Computed values

Within PBEsol, CdLaCuGa2 in I-4m2, No. 119 is found to have a lowest optical phonon frequency at Γ (imaginary shown as negative) of 58.14 cm⁻¹, a phonon-limited basal-plane resistivity at 300 K of 16.87 μΩ cm, a ρ_c (phonon-limited, 300 K) of 12.20 μΩ cm, a λ of 0.354 and an electron mean free path (EMFP) at 300 K of 10.08 nm. Within vdW-DF2, Zr2O in P-3m1, No. 164 is found to have a volume of 17.1 Å3/atom. Within r2SCAN, Lu3ScS3O4 in Amm2, No. 38 (remark: without LO-TO splitting) is found to have a highest-frequency Γ mode without LO–TO splitting of 577 cm⁻¹. Within r2SCAN+D3(BJ)+SOC, ordered ZnS0.4Te0.6 in Imm2, No. 44 (remark: doubtful: it includes the strain energy of another functional's geometry) is found to have an E_form of -0.68 eV atom⁻¹. Within PBEsol, Pd2In3 in P-3m1 (+2.4% uniaxial strain along [0001]) (remark: doubtful) is found to have a strain energy of 4.338 meV/atom. RbSe in Immm (on the lattice of KSe) was studied in r2SCAN+D3(BJ), where its theoretical E_g^dir equals 1.734 eV. Within optB86b-vdW, YNaSTe in R3m, No. 160 is found to have an E_form of -1.61 eV atom⁻¹. Within r2SCAN, BeZnTe2 in Pmn21, No. 31 is found to have a κ_l,avg (300 K) of 16.12 W/m·K and a κ_l,avg (300 K, no isotope scattering) of 17.18 W/m·K.